crystal, space group, system, functional, remark, result
ordered Ga0.2Al0.8N, I-4, "(100)-oriented surface, 3.5 Å film", DFT-r2SCAN, -, CBM depth below vacuum 4.7 eV
ScYAs, P4/nmm, "(101)-oriented surface, 7.2 Å film", DFT-PBEsol, -, surface energy per unit area 1.6 J/m2
TlHfS2Cl, P21/m, -, DFT-PBEsol, -, bulk modulus 29 GPa
BaAl2S4, I422, "(100) surface, 11.5 Å film", HSEsol+SOC, doubtful: it includes the strain energy of another functional's geometry, surface energy per unit area 0.3 J/m2
Cu8AgPt3, -, "(001) slab, about 13 Å thick ({111} on the underlying cubic axes), with Ni for the outermost Cu", DFT-r2SCAN, -, DOS spin polarization near E_F -33.64 %
In3Mg8, C2/m, "(001)-oriented surface, 11.1 Å film", DFT-r2SCAN, -, surface energy per unit area 0.7 J/m2
In4Rb4Po3Te, Cm, -, DFT-PBEsol, -, "energy of mixing ΔE_mix (reference states: RbInPo and RbInTe, both in space group Cmcm) 1.189 meV/atom"
Hf2Si, I4/mcm, "(100)-oriented surface, 13.0 Å film", HISS, -, work function Φ 2.7 eV
InCuTiMg, P4mm, -, DFT-PBEsol, -, V/N 17 Å³/atom
MnCu2SiS4, I-42m, "indium atom occupying a silicon lattice site, 1 in 5", PBEsol+U, -, net spin magnetization integrated over the cell 24 μB; highest spin moment of any atom 4.524 μB
BiHg2ZnI3, Pm, -, vdW-DF3-opt1, doubtful: it includes the strain energy of another functional's geometry, "energy of mixing ΔE_mix (reference states: Hg3BiI3 and Zn3BiI3, both in space group Pm) 23.31 meV/atom"
PtHf2S4Se2, P3m1, "neutral sulfur vacancy (site 4 of 4), 36-atom cell", rVV10, "doubtful: the moment doesn't fit the electron count, so bands are partly filled on this k-mesh", net spin magnetization integrated over the cell 1.087 μB; highest spin moment of any atom 0.092 μB